Calculated properties

Calculations on a neutral Cu vacancy in cubic cuprous oxide (Pn-3m) (O-rich limit, 24-atom supercell) with PBE (remark: doubtful: it includes the strain energy of another functional's geometry) yield an energy of formation of -0.65 eV. Calculations on neutral P on the As site in tetragonal In4N2PAs (I-42m) (32-atom supercell, referenced to the pure elements) with PBEsol yield an energy of formation of -0.23 eV. With MACE-MPA-0 (machine-learned potential), we obtain for a neutral Al vacancy (site 2 of 6) in monoclinic Al2PAs (Cm) (48-atom supercell, referenced to the pure elements) an energy of formation of 3.49 eV. With AM05, we obtain for a neutral Ga interstitial in GaBPAs (P3m1) (36-atom cell, from the pure elements) (remark: doubtful: it includes the strain energy of another functional's geometry) an energy of formation of 2.15 eV. With PBE+D3(BJ), we obtain for a neutral Ga-on-B antisite (site 1 of 3) in GaAl2B3N6 (Cm) (36-atom cell, from the pure elements) an energy of formation of 2.88 eV. With MACE-MPA-0+D3(BJ) (machine-learned potential), we obtain for the neutral C interstitial in trigonal bismuth monotelluride (P-3m1) (Bi-rich limit, 36-atom supercell) an energy of formation of 3.80 eV. With MACE-MPA-0 (machine-learned potential), we obtain for the neutral Li interstitial in trigonal Zn3MgO4 (P3m1) (32-atom supercell, referenced to the pure elements) an energy of formation of 0.08 eV. Calculations on the neutral Cl self-interstitial in tetragonal SrBaCl4 (P4/mmm) (24-atom supercell, referenced to the pure elements) with MACE-MPA-0 (machine-learned potential) yield an energy of formation of -0.16 eV. With LDA, we obtain for a neutral N vacancy (next to 2 Ta) in monoclinic NbTa3N4O4 (Cm) (36-atom supercell, referenced to the pure elements) (remark: doubtful: it includes the strain energy of another functional's geometry) an energy of formation of 4.48 eV. Calculations on a neutral O vacancy (site 2 of 6) in orthorhombic Zr3NbO8 (Pmm2) (24-atom supercell, referenced to the pure elements) with r²SCAN yield an energy of formation of 6.17 eV. Calculations on a neutral N vacancy (next to 1 Nb and 4 Ti) in TiNbCN (P-6m2) (36-atom cell, from the pure elements) with r²SCAN yield an energy of formation of 3.48 eV. Calculations on a neutral S vacancy (site 2 of 3) in monoclinic Hg5S3Te2 (Cm) (30-atom supercell, referenced to the pure elements) with r²SCAN yield an energy of formation of 1.09 eV. With WC, we obtain for a neutral Cd vacancy in rhombohedral AlInCdO4 (R3m) (28-atom supercell, referenced to the pure elements) (remark: doubtful: it includes the strain energy of another functional's geometry) an energy of formation of 4.88 eV. With LDA, we obtain for a neutral Mo vacancy (next to 3 Se and 3 Te) in trigonal Mo2Se3Te (P3m1) (24-atom supercell, referenced to the pure elements) (remark: doubtful: it includes the strain energy of another functional's geometry) an energy of formation of 4.04 eV. Calculations on a neutral Mo vacancy in HfMoN2 (P-6m2) (32-atom cell, from the pure elements) with PET-OMAD-S (machine-learned potential) yield an energy of formation of -0.03 eV. Calculations on neutral Ga on the Al site in monoclinic AlGa2As3 (Cm) (30-atom supercell, referenced to the pure elements) with PBE (remark: doubtful) yield an energy of formation of 0.27 eV.